Computed values

We ran PBE0-D3(BJ)//ωB97X-D3(BJ) on the reactant complex of the gas-phase ligand exchange Rh(acac)3 + BH3 → RhH(acac)2 + BH2OC(CH3)(CHC(CH3)(O)) (singlet; acac: acetylacetonate) (remark: not checked against measurements) and found that its H − H(separated reactants) at 298 K is -67.0 kJ mol⁻¹.
We ran PW6B95-D3(BJ)//ωB97X-D3(BJ) on the gas-phase adduct of RhCl(PF3)2 with HI preceding oxidative addition to form RhHClI(PF3)2 (spin multiplicity 1) (remark: not checked against measurements) and found that its H − H(separated reactants) at 298 K is -78.5 kJ mol⁻¹.
When the reactant complex (RC) for the abstraction RuCl4(g) + H(g) → RuCl3(g) + HCl(g) (spin multiplicity 2) is calculated with r2SCAN-D4//ωB97X-D3(BJ) (remark: not checked against measurements; a ground state's spin is unsure; spin-contaminated), the H − H(separated reactants) at 298 K is -171.7 kJ mol⁻¹.
When an intermediate in the gas-phase exchange of ligands between MoOCl$_{3}$ and AlI$_{3}$ to give MoOCl$_{2}$I and AlClI$_{2}$ (doublet, with both the old and the new bonds) is calculated with PBE0-D3(BJ)//ωB97X-D3(BJ) (remark: not checked against measurements), the H − H(separated reactants) at 298 K is -120.0 kJ mol⁻¹.
When an intermediate of the gas-phase oxidative addition Mo(CH2CHCH2)Cp(CO) + H2 → MoH2(CH2CHCH2)Cp(CO) (singlet state, after bond formation but before bond cleavage) is calculated with r2SCAN-D4//ωB97X-D3(BJ) (remark: not checked against measurements), the H − H(separated reactants) at 298 K is -85.1 kJ mol⁻¹.
When an intermediate in the gas-phase exchange of ligands between HfCl$_{4}$ and Al(C$_{2}$H$_{5}$)$_{3}$ to give Hf(C$_{2}$H$_{5}$)Cl$_{3}$ and Al(C$_{2}$H$_{5}$)$_{2}$Cl (singlet state, after bond formation but before bond cleavage) is calculated with r2SCAN-D4//ωB97X-D3(BJ) (remark: not checked against measurements), the H − H(separated reactants) at 298 K is -83.6 kJ mol⁻¹.
When an intermediate in the gas-phase exchange of ligands between NiCl$_{2}$ and BH$_{3}$ to give NiHCl and BH$_{2}$Cl (triplet, both the breaking and the forming bonds present) is calculated with PBE0-D3(BJ)//ωB97X-D3(BJ) (remark: not checked against measurements), the H − H(separated reactants) at 298 K is -136.2 kJ mol⁻¹.
We ran PW6B95-D3(BJ)//ωB97X-D3(BJ) on the reactant complex of the gas-phase protolysis Rh(CH2CHCHCH2)Cp + HCOOH → Rh(CH2CHCHCH2)(HCOO) + CpH (spin singlet) (remark: not checked against measurements) and found that its H − H(separated reactants) at 298 K is -33.1 kJ mol⁻¹.
We ran PBE0-D3(BJ)//ωB97X-D3(BJ) on the product complex of the gas-phase protolysis Rh(acac)3 + HI → Rh(acac)2I + Hacac (singlet; Hacac: acetylacetone (enol), acac: acetylacetonate) (remark: not checked against measurements) and found that its H − H(separated reactants) at 298 K is -64.2 kJ mol⁻¹.
We ran r2SCAN-D4//ωB97X-D3(BJ) on the complex formed between CH$_{3}$CH$_{2}$OH and Si(OH)(OSiH$_{3}$)$_{3}$ in the gas phase before they react to yield H$_{2}$O and Si(OSiH$_{3}$)$_{3}$(OCH$_{2}$CH$_{3}$) (singlet; second reactant: a molecular model of a lone silanol; surface modeled: silica) (remark: not checked against measurements) and found that its H − H(separated reactants) at 298 K is -36.9 kJ mol⁻¹.
We ran r2SCAN-D4//ωB97X-D3(BJ) on the reactant complex of the gas-phase abstraction Ir(EtCp)(cod) + OH → Ir(cyclo[CH2CH2CHCHCH2CHCHCH])(EtCp) + H2O (doublet; cod: 1,5-cyclooctadiene) (remark: not checked against measurements) and found that its H − H(separated reactants) at 298 K is -88.0 kJ mol⁻¹.
When the complex formed between MoOF$_{4}$ and Si(NH$_{2}$)$_{4}$ in the gas phase before they react to yield MoO(NH$_{2}$)F$_{3}$ and SiF(NH$_{2}$)$_{3}$ (singlet; second reactant: a molecular model of an amino group; surface modeled: silicon nitride) is calculated with r2SCAN-D4//ωB97X-D3(BJ) (remark: not checked against measurements), the H − H(separated reactants) at 298 K is -97.2 kJ mol⁻¹.